DFT results

| Formula | Space group | Case | Method | Remark | Result |
|---|---|---|---|---|---|
| HfN | Fm$\bar{3}$m | tin diffusion by exchange with a vacancy, on N's site, paired with a vacancy of N | optB86b-vdW on r2SCAN geometries | not checked against measurements | E$_{b}$(solute–vacancy), with E$_{b}$ > 0 for attraction 0.33 eV |
| zinc blende SiC | - | Rh$_\text{Si}$, net spin 0 μB at charge +1 and 1 μB at charge 0 | DD-r2SCAN + one-dimensional multiphonon theory with HSE06 coupling | the carrier changes its orbital on the way; other routes probably dominate; such values missed their lab check badly, and real capture can be far faster | hole capture cross-section σ$_{p}$ at room temperature via direct multiphonon emission, defect charge q = 0 before capture 2.2e-24 cm² |
| a-In-Ga-O (cation ratio In:Ga = 2:1) | - | O atom (bonded to 1 In and 2 Ga; 2.78 Å from the defect) at an O vacancy (charge +2; the missing O was bonded to 3 Ga; nearest metals Ga at 2.2 Å, Ga at 2.5 Å, Ga at 2.6 Å, Ga at 2.8 Å and Ga at 3.1 Å) | LAK on r2SCAN geometries | such values missed their lab check; a learned potential made the glass; the structure isn't a minimum in HSE06 | ¹⁷O C_Q 6.03 MHz |
| the reaction CCCHCHCHCC* → CCHCHCHCC* + C* on Rh(100) | - | - | harmonic transition-state theory on optB88-vdW//rev-vdW-DF2 | the same calculation in rev-vdW-DF2 missed its lab check on barriers; the barrier may be far too high, as the path may not begin at the reactant's lowest pose | log10(k$_{1}$/s⁻¹), forward step, T = 200 °C -1.0; log10(k$_{1}$/s⁻¹), forward step, T = 300 °C 1.6; log10(k$_{1}$/s⁻¹), forward step, T = 400 °C 3.5; lg(k$_{rev}$/s⁻¹) at 300 °C, site-normalised, unit coverages -3.7 |
| ordered Sc$_{0.125}$Al$_{0.875}$N | Cm | Li$_\text{Sc}$, an ordered alloy | r2SCAN with HSE06 band edges | a further charge may be stable | lowest thermodynamically stable charge state -2 e |
| the reaction Al(C2H5)* + H* → Al* + C2H6* on Al/Cu-terminated η2-CuAl(001) (axes b < c < a) | - | - | harmonic transition-state theory on r2SCAN+rVV10//rev-vdW-DF2 | the same calculation in rev-vdW-DF2 missed its lab check on barriers; a lower minimum lies just before the saddle | log10(k$_{f}$/s⁻¹) at 200 °C, per site at unit coverages 0.6; log10(k$_{f}$/s⁻¹) at 300 °C, per site at unit coverages 2.7; log10(k$_{f}$/s⁻¹) at 400 °C, per site at unit coverages 4.2 |
| diffusion of the pair of substitutional Cu and a vacancy on Rh sites along the Σ3 (111)[1-10] symmetric tilt grain boundary in CsCl-type RhAl | - | - | PBEsol | not checked against measurements; a path might leave an antisite behind | activation energy for migration along [1$\bar{1}$0] 2.12 eV; activation energy for migration along [11$\bar{2}$] 2.12 eV; lowest-direction migration energy relative to bulk -1.36 eV; migration barrier in the easiest direction minus the bulk's, plus the segregation energy -2.37 eV |
| sphalerite-type CdTe | - | Nb$_\text{Cd}$ | DD-RSH-CAM | spin-orbit coupling matters here, and is left out; less sure for a partly filled d or f shell | (0/+) donor level above the valence band 1.67 eV; (0/+) donor level below the conduction band 0.29 eV |
| tetragonal P42/nmc Hf$_{0.75}$Zr$_{0.25}$O$_{2}$ with Gd substituting 6.25% of the cation sites and charge-compensating vacancies on 1.56% of the O sites | - | stress-free, one quasi-random Hf23Zr7Gd2O63 cell | PBEsol | not checked against measurements | ⟨ε$_{∞}$⟩ 5.23 |
| ordered PbZr$_{0.5}$Ti$_{0.5}$O$_{3}$ | R3m | Mn$_\text{Ti}$ | HSE06 | this charge state isn't settled | nearest-neighbor Mn-O distance (charge state -2) 2.08 Å; Mn off-site displacement, q = -2 0.04 Å; nearest-neighbor Mn-O distance (charge state -3) 2.09 Å; Mn off-site displacement, q = -3 0.02 Å |
| fivefold site of ScF$_{3}$(100) | - | reaction Sc* + 3 F* + 3 CF3COOH(g) → Sc vacancy + Sc(CF3COO)3(g) + 3 HF(g) at a top Sc atom (originally bonded to 5 F), 1.62 nm² cell | ωB97M-V//r2SCAN+rVV10 | r2SCAN+rVV10 missed its lab check on which materials etch; includes a rearrangement of the surface; the vacancy's form may be peculiar to r2SCAN+rVV10 | overall reaction energy per atom removed 5.04 eV |
| diffusion of the pair of substitutional Si and a vacancy on Cu sites along the Σ5 (310)[001] symmetric tilt grain boundary in θ-CuAl2 | - | - | r2SCAN | not checked against measurements; the defect's lowest form includes an antisite, and might come apart | E$_{seg}$ relative to the same defect in bulk CuAl$_{2}$ (negative = bound) -0.49 eV |
| C_Ga substitutional defect near the Si$_{3}$N$_{4}$/GaN interface, polar-face model | - | 0.5 Å into the GaN from interface 1, the Ga face, (0001), of GaN against Si3N4 | TASK | one site in one model; shallow levels aren't counted; includes a wider rearrangement of the stack | preferred charge state in the p-type limit (Fermi level at the GaN VBM) 1 e; stable charge state for the Fermi level at the GaN conduction band minimum -1 e |
| an extra O atom in amorphous NbN | - | in one cell, at the most stable site, with nearby atoms Nb 2.09, Nb 2.17, Nb 2.19, Nb 2.26, Nb 2.35 Å away | r2SCAN | a learned potential made the glass | frequency of the lowest of three localized O vibrations with the host held fixed 319 cm^-1; frequency of the second-lowest of the three oxygen vibrational modes with the host held fixed 441 cm^-1; highest of the three O vibrational frequencies with host atoms fixed 606 cm^-1 |
| phosphorus-doped oxide (PSG) with 1 P per 8 Si (Si$_{32}$P$_{4}$O$_{74}$ cell) | - | reaction Si-O + H2S → Si-SH + H-O of one molecule with one Si-O bond, at one 1.63 Å bond picked for a low product, with the attacked Si bonded to 4 O, and the leaving O to 2 Si at an angle of 137° to the bond | rev-vdW-DF2 on r2SCAN+rVV10 geometries | not checked against measurements; the glass is a bond-switching model | reactant complex energy with respect to the isolated molecule and the empty glass -0.42 eV |
| hydroxyl-covered (0001) face of alpha-Al$_{2}$O$_{3}$ with 15.3 bridged OH groups/nm² | - | band of the O-H stretch of OH bonded to two Al (2 modes per cell) at the reacting site after the step O-SiMe3* + ZnEt2 → O-ZnEt* + SiMe3Et (earlier: SiMe3(NMe2) binds at O-H and loses NMe2 as HNMe2), 1.4 nm² cell | PBEsol | another conformer than in r2SCAN+rVV10; the product may have lower forms | mean length of the bonds involved in the stretch 0.967 Å |